First-principles data

Task: estimate the HSE06+D3 result for alpha-SnO (space group P4/nmm).
Answer: magnetic moment 0.00 μ_B/atom

Q: What does HSE06 hybrid DFT give for tetragonal radium lead oxide (Ra2PbO4) (space group I4/mmm)?
A: The magnetic moment is 0.00 μ_B/atom.

Task: estimate the r2SCAN meta-GGA result for rhombohedral magnesium boride (Mg3B4) (space group R-3m).
Answer: magnetic moment 0.00 μ_B/atom

Q: What does r2SCAN meta-GGA give for monoclinic copper rhenium chloride (Cu2ReCl6) (space group C2/c)?
A: The magnetic moment is 0.00 μ_B/atom.

Task: estimate the r2SCAN meta-GGA result for tetragonal magnesium hafnium zirconium nitride (MgHfZr2N4) (space group I4/mmm).
Answer: magnetic moment 0.00 μ_B/atom

Q: What does r2SCAN meta-GGA give for monoclinic GdHf16V(CN2)9N18 (space group Cm) (remark: the magnetic order is undecided)?
A: The magnetic moment is 0.11 μ_B/atom.

Q: What does r2SCAN meta-GGA give for Ca2Ru3O8 (space group R3m)?
A: The magnetic moment is 0.00 μ_B/atom.

Task: estimate the r2SCAN+rVV10 result for trigonal cesium aluminum hafnium nitride (CsAl2Hf4N3) (space group P-3).
Answer: magnetic moment 0.00 μ_B/atom

Task: estimate the r2SCAN meta-GGA result for tetragonal SrCa2SbI3 (space group P4/mmm).
Answer: magnetic moment 0.00 μ_B/atom

Task: estimate the r2SCAN meta-GGA result for tetragonal CeHfSi2O8 (space group I-4m2).
Answer: magnetic moment 0.00 μ_B/atom

Task: estimate the DFT (PBEsol) result for Co4Ni3Pt8 (space group I4/mmm) (remark: the magnetic order is undecided).
Answer: magnetic moment 0.82 μ_B/atom

Q: What does r2SCAN meta-GGA give for tetragonal Zr-Os-Cd compound Zr3Os2Cd2 (space group I4/mmm)?
A: The magnetic moment is 0.00 μ_B/atom.

Q: What does HSE06 hybrid DFT give for monoclinic calcium magnesium aluminum oxide (CaMgAl4O8) (space group P21/m)?
A: The magnetic moment is 0.00 μ_B/atom.

Task: estimate the r2SCAN+U result for monoclinic vanadium oxide (V4O9) (space group C2/c).
Answer: magnetic moment 0.15 μ_B/atom

Q: What does r2SCAN+rVV10 give for ZnGaSnAs3 (space group Imm2)?
A: The magnetic moment is 0.00 μ_B/atom.

Task: estimate the r2SCAN+rVV10 result for hexagonal GeNb4S8 (space group P63/mmc).
Answer: magnetic moment 0.00 μ_B/atom

Task: estimate the r2SCAN meta-GGA result for MnAl (space group P4/nmm).
Answer: magnetic moment 0.00 μ_B/atom

Task: estimate the r2SCAN+rVV10 result for trigonal Tm2O2S (space group P-3m1) (remark: 4f moments left out).
Answer: magnetic moment 0.00 μ_B/atom

Task: estimate the SCAN result for Pb2Rh2O7 (space group Fd-3m).
Answer: magnetic moment 0.00 μ_B/atom

Task: estimate the r2SCAN meta-GGA result for rhombohedral Tl3TeO3F3 (space group R3m).
Answer: magnetic moment 0.00 μ_B/atom

Task: estimate the r2SCAN+rVV10 result for monoclinic cobalt tantalum telluride (Co3Ta2Te10) (space group C2/m).
Answer: magnetic moment 0.00 μ_B/atom

Q: What does r2SCAN meta-GGA give for tetragonal rubidium zirconium niobium oxide (Rb2Zr2Nb5O10) (space group I4/mmm)?
A: The magnetic moment is 0.00 μ_B/atom.

Task: estimate the r2SCAN+D4 result for LiVO2(OH)2 (space group P21).
Answer: magnetic moment 0.00 μ_B/atom

Task: estimate the r2SCANh result for K12PbTi11S30 (space group P1).
Answer: magnetic moment 0.00 μ_B/atom